DFT results

When the magnesium hafnium oxide MgHfO₃ (R3c) is calculated with HSE06, the computed band gap is 6.92 eV. We ran r2SCAN on Mg3Cr2S6 (P-31c) and found that its modulus of rigidity is 49.5 GPa and its Young modulus is 123 GPa. We ran the RPA on formation and cohesion (on r2SCAN's orbitals) on rocksalt LiCl (Fm3̄m) and found that its RPA cohesive energy is 3.39 eV/atom and its formation energy from exact exchange plus RPA correlation (EXX+RPA) is -2.095 eV/atom. In the lab, it shows a cohesive energy of 3.65 eV per atom (from formation heats) and a formation enthalpy of -2.1 eV/atom (298 K). When the potassium magnesium phosphide KMgP (P4/nmm) is calculated with diffusion Monte Carlo on cohesion (with LDA's fixed nodes, against r2SCAN+rVV10), the cohesive energy correction ΔE_coh from diffusion quantum Monte Carlo is -0.16 eV/atom. When intermetallic Ca₂ZnGa₃ (Cm) is calculated with r2SCAN, the modulus of rigidity is 42 GPa and the Young modulus is 101 GPa. When a (001) slab of praseodymium manganese cobalt silicide PrMnCoSi₂ (I4̄m2) is calculated with r2SCAN, the work function is 2.04 eV. When a (110)-oriented CeRh₂B₂C surface (I4/mmm) is calculated with r2SCAN, the work function is 3.43 eV. We ran r2SCAN on Na₂Mg(SO₄)₂ (P3̄) and found that its K_0 is 53 GPa. When a (0001) slab of magnesium zinc phosphide Mg₂ZnP₂ (P3m1) is calculated with r2SCAN+rVV10, the E_surf is 0.84 J/m^2. When scheelite-type CaWO₄ is calculated with r2SCAN+U, the K_0 is 85 GPa. Experimentally, CaWO4 (I41/a) has a bulk modulus of 76.5 GPa (scheelite, single crystal, 298 K, adiabatic). When the manganese iron gallium oxide MnFeGaO₄ (Imma) is calculated with HSE06, the mean atomic volume is 10.9 Å³/atom. When the iridium boride IrB₃ (P6₃/mmc) is calculated with r2SCAN, the modulus of rigidity is 128 GPa and the Young modulus is 337 GPa. When TiTaTe4 (P-3m1) is calculated with r2SCAN+rVV10, the computed band gap is 0.00 eV. When defect chalcopyrite HgGa2Te4 (I-4) is calculated with r2SCAN, the heat of formation is -0.37 eV/atom. When the barium hafnium niobium oxide Ba₃HfNb₄O₁₅ (P4bm) is calculated with r2SCAN+rVV10, the computed band gap is 2.58 eV. When intermetallic Fe₅Co₂ (R3̄m) is calculated with PBEsol+DMFT at 600 K with a fixed double counting, paramagnetic, the computed paramagnetic-phase band gap from dynamical mean-field theory is 0.0 eV, the highest DMFT-calculated instantaneous local moment along the quantization axis is 2.59 Bohr magnetons and the largest screened local moment along one axis from paramagnetic DMFT is 2.25 Bohr magnetons. We ran r2SCAN on the hafnium oxide Hf₂O (Pnnm) and found that its density is 13.55 g/cm³, its energy relative to the most stable decomposition products is 51 meV/atom, its E_coh per atom is 7.07 eV/atom and its electronic density of states at the Fermi level N(E_F) is 0.25 per eV per atom. When CaHgZn2Te4 (I-42m) is calculated with r2SCAN+rVV10, the modulus of rigidity is 9 GPa and the Young modulus is 25.8 GPa. When the copper zinc molybdenum oxide CuZnMo₂O₈ (P1) is calculated with a test of r2SCAN+U's magnetic order (no splitting calculated) (remark: not an altermagnet), the average altermagnetic spin splitting (HSE06) is 0.000 eV. When a (302)-oriented Mn₃Se₂S₄ surface (P2₁/c) is calculated with r2SCAN, the E_surf is 0.55 J/m^2. We ran derived from the RPA on the volume (on r2SCAN's orbitals) on Cd2ZnSe3 (Imm2) and found that its RPA mass density is 5.53 g/cm³. We ran HSE06 on the thallium niobium oxide TlNbO₄ (P2/c) and found that its computed direct band gap is 3.68 eV. When a (111)-oriented AgPF₆ surface (Fm3̄m) is calculated with r2SCAN, the E_surf is 0.06 J/m^2. We ran AFQMC on cohesion (with the RPA's size correction) on anti-K2NiF4-type Ca₄Bi₂O and found that its E_coh (AFQMC) is 3.82 eV/atom and its ratio of the correlation contribution to the total cohesive energy is 39 %.